With DFT-r2SCAN, we obtain for Zn₅MgS₄Se₂ in P3m1 (at 3 GPa) an effective mass of electrons of 0.19 m₀.